{"formula": "Si(100)-(2×1), with one Cl on each dimer atom", "case": "etch step (*Si)2(*SiCl)GeCl + Cl2(g) → (*Si)2GeCl2 + *SiCl2 (Cl2 breaking the Ge-Si dimer bond; Ge in place of the reacting Si atom), 1.18 nm² cell", "xc": "r2SCAN+rVV10", "remark": "not checked against measurements", "energy of adsorption before the reaction step (negative if bound) [eV]": -0.17, "E(product) − E(separated reactants) [eV]": -1.36, "ΔE (separated reactants → product, best site) [eV]": -1.45}
{"formula": "H-covered 4H-SiC(000-1) with bilayer steps", "case": "reaction SiCl2(g) + H* → SiHCl2* (insertion in a surface bond) at a surface Si atom at a step's edge, 2.62 nm² cell", "xc": "ωB97M-V//r2SCAN+rVV10", "remark": "not checked against measurements", "energy of adsorption before reaction, with negative values for bound states [eV]": -0.65, "energy of the product relative to the separated reactants [eV]": -1.50}
{"formula": "amorphous SiO2 with 4.1 OH per nm²", "case": "reaction O-H* + SiMe3(OMe) → O-SiMe2(OMe)* + CH4 (first ligand exchange), 1.45 nm² cell", "xc": "HSE06-D3(BJ)//r2SCAN+rVV10", "remark": "not checked against measurements; one patch of a glass that a learned potential made; the reference surface relaxed to a lower form", "energy of adsorption before reaction, with negative values for bound states [eV]": -1.11, "overall reaction energy, from separated reactants to separated products [eV]": -1.63, "best-site reaction energy including product desorption, from separated reactants to separated products (best of the sites found) [eV]": -2.10, "ΔE_rxn from the separated reactants to the adsorbed products, prior to desorption [eV]": -1.91, "E_des of the gaseous product [eV]": 0.28}
{"formula": "otherwise H-covered Si(001)-2×1", "case": "reaction SnH4(g) → SnH3* + H* (dissociative adsorption; SnH3 goes to the Ge atom and H to the Si atom) at the two atoms of one dimer (bare Si and bare Ge), 2.36 nm² cell", "xc": "rev-vdW-DF2//r2SCAN+rVV10", "remark": "not checked against measurements", "energy of adsorption before reaction, with negative values for bound states [eV]": -0.57, "energy of the product relative to the separated reactants [eV]": -2.22}